DFT results

When Cd incorporated on the Na sublattice in Fr2NaRhF6 in #225 (1 in 4) is calculated with vdW-DF2, the calculated widest gap in the density of states around EF is 0.600 eV and the calculated HOMO-LUMO gap is 0.000 eV.
When Fe6Ga2Al in #12 is calculated with DFT (r2SCAN), the minimum interatomic distance is 2.431 Å.
When Sc incorporated on the Hf sublattice in CaY2HfP4 in #10 (1 in 4) is calculated with hybrid DFT (HSE06), the electronic density of states near the Fermi level (within about 0.4 eV) is 0.145 states/eV per atom.
When RuPtAl4 in #166 is calculated with DFT (PBEsol), the electronic density of states near the Fermi level (within about 0.2 eV) is 0.476 states/eV per atom.